DFT results

A Zn atom (bonded to 4 O; 3.58 Å from the defect) at an O vacancy (charge 0; the missing O was bonded to 1 In and 2 Zn; nearest metals Zn at 1.7 Å, Zn at 1.7 Å, In at 2.5 Å, Ga at 3.6 Å and Zn at 3.6 Å) in a-InGaZnO₄ (cooling rate 270 K/ps) was studied in HSE06 on r2SCAN geometries (remark: such values missed their lab check; a learned potential made the glass), where its quadrupole coupling C_Q of ⁶⁷Zn equals 24.4 MHz.